DFT results

β-silicon nitride (P6$_{3}$/m), complex formed by a phosphorus dopant on a silicon site and a phosphorus dopant on a silicon site ($\mathrm{P_{Si}}$–$\mathrm{P_{Si}}$), net spin moment: 1 μB for charge +1, 0 μB for charge 0, metastable defect configuration for charge 0; r²SCAN + one-dimensional multiphonon theory with HSE06 coupling (remark: one charge is never the lowest (negative U); from an extrapolated curve; depends on where the coupling is taken; such values missed their lab check badly, and real capture can be far faster); σ$_{p}$(T = 300 K) for direct multiphonon capture of a hole at a defect of charge 0: 2.3e-17 cm²
GaN(0001) with H background coverage around the reaction site, reaction N2H4(g) + C2H5* → N2H3* + C2H6(g) (exchange with a surface group; the molecule's H atom bonds to the surface group's C atom, and the rest of the molecule stays on the surface) at a surface Ga atom, H-covered to 0.75 monolayer, next to an H-covered Ga, 1.05 nm² periodic surface cell; ωB97M-V//r²SCAN+rVV10 (remark: not checked against measurements); E$_{ads}$ of the unreacted molecule (negative = bound): -1.94 eV; net reaction energy including product desorption, from separated reactants to separated products: -0.43 eV; reaction energy excluding product desorption (separated reactants to adsorbed products): -0.66 eV; desorption energy of the gaseous product: 0.22 eV